Computed values

Compound & Symmetry & System & Functional & Result \\
\hline
Ge$_2$PBr & - & 2D sheet, biaxial strain ε$_∥$ = -2% & HSEsol & calculated electronic band gap 1.38 eV \\
AuPt & P-6m2, #187 & - & PBE+rVV10L & density of states within about 0.2 eV of the Fermi energy 0.519 states/eV per atom; average v$_F$ 6.859 10⁵ m/s; total energy with respect to the CuPt structure type 19.89 meV atom⁻¹ \\